With DFT-PBEsol, we obtain for PbSnZn2Te4 (C2/m) a density of electronic states g(E) within roughly 0.2 eV on either side of the Fermi level of 0.284 states/eV per atom.
With sX-LDA, we obtain for Na₂H₂Te (C2/c, no. 15) (remark: doubtful) a me* of 0.32 m_e.
With r2SCAN+SOC, we obtain for Ag₉Cu (Pmmm, no. 47) a volume of 16.7 Å^3/atom.
With DFT (r2SCAN), we obtain for BeCd₄S₅ (I4̄, no. 82) (+1.5% biaxial strain in the (001) plane) a me* of 0.19 m_e.
Calculations on Mo3VSe3Te5 (P3m1) (at 1.5 GPa) with r2SCAN+rVV10 yield a density of electronic states g(E) within roughly 0.4 eV on either side of the Fermi level of 0.146 states/eV per atom, a spin polarization P close to the Fermi level of 10.39 % and a largest local magnetic moment (spin contribution) of 1.142 μ_B.
Calculations on LaYMn₄Si₄ (Cmmm, no. 65) with DFT (r2SCAN) yield a density of electronic states g(E) within roughly 0.2 eV on either side of the Fermi level of 0.573 states/eV per atom, a spin polarization P close to the Fermi level of -35.31 % and a largest local magnetic moment (spin contribution) of 2.477 μ_B.
Calculations on Cu₂CrSiSe₄ (Pmn2₁, no. 31) (+3.6% biaxial strain in the (100) plane, other dimensions held) with DFT-PBEsol yield a density of electronic states g(E) within roughly 0.4 eV on either side of the Fermi level of 0.425 states/eV per atom, a spin polarization P close to the Fermi level of 95.77 %, a largest local magnetic moment (spin contribution) of 3.397 μ_B, a strain energy per atom of 24.03 meV/atom and an average in-plane stress (tensile positive) of 4.833 GPa.
Calculations on LaSm3N4 (Pm-3m) (-1.2% uniaxial strain along [110]) with DFT-PBEsol (remark: doubtful: the average over energy may be far from the value at the Fermi level itself, and can even change the other way) yield a density of electronic states g(E) within roughly 0.2 eV on either side of the Fermi level of 2.475 states/eV per atom.
With DFT-PBEsol, we obtain for Ag2GeS3 (Cc) (remark: doubtful: the gap is so narrow that the bands may be inverted) a hole conductivity effective mass (directional harmonic mean) of 0.214 m_e.
With mBJ, we obtain for KIrTe2 (P-3m1) a calculated band gap of 1.40 eV.
Calculations on HfZrPdS₆ (P1, no. 1) (+2% biaxial strain in the (010) plane) with DFT (r2SCAN) (remark: doubtful) yield a me* of 0.45 m_e.
With r2SCAN+SOC, we obtain for ScAgZn₄ (P6₃mc, no. 186) a density of electronic states g(E) within roughly 0.4 eV on either side of the Fermi level of 0.480 states/eV per atom.
Calculations on Cs₂H₂Te (C2/c, no. 15) (+1% biaxial strain in the (010) plane) with hybrid DFT (HSE06) (remark: doubtful) yield a hole conductivity effective mass (directional harmonic mean) of 2.044 m_e.
With hybrid DFT (HSE06), we obtain for K₄Zn₄As₂BiSb (I4mm, no. 107) a volume of 27.3 Å^3/atom.
Calculations on RuNiAl₂ (P4/mmm, no. 123) with DFT (r2SCAN) (remark: without LO-TO splitting) yield a highest-frequency Γ mode without LO–TO splitting of 392 cm⁻¹.
With DFT (r2SCAN), we obtain for MgCd4Zn3S8 (P3m1) a cell length a of 3.997 angstrom, a lattice parameter c of 26.39 angstrom, a mass per unit volume of 4.215 g/cm³, a mean distance to the closest neighbouring atom of 2.418 angstrom, a minimum first-shell coordination distance d_min of Mg of 2.436 angstrom and a maximum first-shell Mg–neighbour separation r_max of 2.444 angstrom.
Calculations on a 2D slab of Pt₃S₂Te₂Se₂ (+2% biaxial strain in its plane) with DFT-PBEsol yield an IP of 5.36 eV.
With DFT (r2SCAN), we obtain for FeNi₄Zn₂Sn (P4/mmm, no. 123) (on the lattice of FeIr4Zn2Sn) a net spin moment of 0.60 μ_B/atom.
With DFT-PBEsol, we obtain for MnCN₂ (manganese carbodiimide) (P6₃/mmc, no. 194) (remark: not the ground state) a Hill shear modulus of 31.31 GPa, a Young's modulus E in the Hill approximation of 83.58 GPa, an elastic constant C11 of 109.0 GPa, an elastic constant C12 of 34.99 GPa, an elastic constant C13 of 63.50 GPa and an elastic constant C33 of 328.6 GPa.
Calculations on Mg2La3YO8 (Amm2) with DFT-PBEsol yield a calculated band gap of 2.52 eV.
With G0W0+BSE, we obtain for ZnPb₃O₄ (Amm2, no. 38) a median of the energy distribution of optical transitions of 4.014 eV.
Calculations on MnFeCo₃Ni₃ (P4mm, no. 99) (+3.6% biaxial strain in the (001) plane, other dimensions held) with DFT-PBEsol yield a net spin moment of 1.49 μ_B/atom.
Calculations on CsRbNa2Cd2O4 (C2) (+2.4% biaxial strain in the (001) plane) with DFT (r2SCAN) yield a calculated minimum direct energy gap of 1.746 eV.
Calculations on HgBi2O4 (C2/m) with HISS yield a calculated band gap of 3.61 eV.